crystal	symmetry	system	theory	remark	result
CsMgRbSe$_{2}$	No. 119	-	AM05	-	threshold energy for strong absorption (10 per micrometer) 2.404 eV; reflectivity R(λ = 589 nm) 20.80 %; optical constant n at 589 nm 2.652; optical constant k at λ = 589 nm 0.241; optical constant n at 193 nm 1.258; optical constant k at λ = 193 nm 1.238
KLi$_{2}$NaSe$_{2}$	No. 99	-	TASK	-	threshold energy for strong absorption (10 per micrometer) 5.835 eV; reflectivity R(λ = 589 nm) 8.543 %; optical constant n at 589 nm 1.826; optical constant k at λ = 589 nm 0.000; optical constant n at 193 nm 2.723; optical constant k at λ = 193 nm 0.579
2H delafossite CuO$_{2}$Y	-	-	DFT-HSE06	-	threshold energy for strong absorption (10 per micrometer) 4.168 eV; reflectivity R(λ = 589 nm) 11.22 %; optical constant n at 589 nm 2.007; optical constant k at λ = 589 nm 0.000; optical constant n at 193 nm 1.642
ClK$_{2}$ORb	No. 127	-	DFT-PBEsol	-	threshold energy for strong absorption (10 per micrometer) 3.860 eV; reflectivity R(λ = 589 nm) 7.968 %; optical constant n at 589 nm 1.771; optical constant k at λ = 589 nm 0.136; optical constant n at 193 nm 1.763; optical constant k at λ = 193 nm 0.413
CaMg$_{2}$NP	No. 123	-	MN15	-	threshold energy for strong absorption (10 per micrometer) 3.258 eV; reflectivity R(λ = 589 nm) 21.37 %; optical constant n at 589 nm 2.720; optical constant k at λ = 589 nm 0.000; optical constant n at 193 nm 2.970; optical constant k at λ = 193 nm 1.963
CsMgNaSe$_{2}$	No. 119	-	HSE12	-	threshold energy for strong absorption (10 per micrometer) 4.461 eV; reflectivity R(λ = 589 nm) 11.90 %; optical constant n at 589 nm 2.054; optical constant k at λ = 589 nm 0.000; optical constant n at 193 nm 2.141; optical constant k at λ = 193 nm 1.229
AsKS$_{2}$	No. 164	-	AM05	-	threshold energy for strong absorption (10 per micrometer) 1.912 eV; reflectivity R(λ = 589 nm) 40.30 %; optical constant n at 589 nm 4.400; optical constant k at λ = 589 nm 0.566; optical constant n at 193 nm 0.685; optical constant k at λ = 193 nm 1.386
rubidium iodate	No. 31	keeping the CsIO$_{3}$ lattice	DFT-r2SCAN	-	threshold energy for strong absorption (10 per micrometer) 4.075 eV; reflectivity R(λ = 589 nm) 9.700 %; optical constant n at 589 nm 1.905; optical constant k at λ = 589 nm 0.000; optical constant n at 193 nm 1.736; optical constant k at λ = 193 nm 0.769
Se$_{2}$SnZn	No. 59	-	DFT-HSE06	doubtful	threshold energy for strong absorption (10 per micrometer) 1.793 eV; optical constant k at λ = 589 nm 0.886
Cs2OsZnC6N6	Fm-3m	-	DFT-r2SCAN	-	threshold energy for strong absorption (10 per micrometer) 4.791 eV; reflectivity R(λ = 589 nm) 9.871 %; optical constant n at 589 nm 1.916; optical constant k at λ = 589 nm 0.000; optical constant n at 193 nm 1.544; optical constant k at λ = 193 nm 0.741
La$_{2}$O$_{5}$Sr$_{3}$Te	No. 123	-	evGW0@PBEsol	-	threshold energy for strong absorption (10 per micrometer) 4.127 eV; reflectivity R(λ = 589 nm) 13.62 %; optical constant n at 589 nm 2.170; optical constant k at λ = 589 nm 0.001; optical constant n at 193 nm 2.385; optical constant k at λ = 193 nm 1.480
Mg5CdO6	P-6m2	-	DFT-PBEsol	-	threshold energy for strong absorption (10 per micrometer) 4.179 eV; reflectivity R(λ = 589 nm) 10.55 %; optical constant n at 589 nm 1.951; optical constant k at λ = 589 nm 0.125; optical constant n at 193 nm 1.956; optical constant k at λ = 193 nm 0.499
Mg5HgO6	P-6m2	-	PBE0-1/3	doubtful: the result may have an error that comes from the set-up or the analysis	threshold energy for strong absorption (10 per micrometer) 2.494 eV; reflectivity R(λ = 589 nm) 11.10 %; optical constant n at 589 nm 1.999
IrKO$_{6}$Rb$_{2}$	No. 225	-	GW (G0W0 from r2SCAN)	-	threshold energy for strong absorption (10 per micrometer) 2.861 eV; reflectivity R(λ = 589 nm) 21.50 %; optical constant n at 589 nm 2.729; optical constant k at λ = 589 nm 0.010; optical constant n at 193 nm 1.434; optical constant k at λ = 193 nm 0.000
ClSeY	No. 216	-	DFT-r2SCAN	-	threshold energy for strong absorption (10 per micrometer) 3.530 eV; reflectivity R(λ = 589 nm) 18.70 %; optical constant n at 589 nm 2.524; optical constant k at λ = 589 nm 0.000; optical constant n at 193 nm 1.520; optical constant k at λ = 193 nm 1.350
C$_{6}$K$_{2}$N$_{6}$OsZn	No. 225	-	DFT-r2SCAN	-	threshold energy for strong absorption (10 per micrometer) 4.786 eV; reflectivity R(λ = 589 nm) 8.976 %; optical constant n at 589 nm 1.855; optical constant k at λ = 589 nm 0.000; optical constant n at 193 nm 1.125; optical constant k at λ = 193 nm 0.610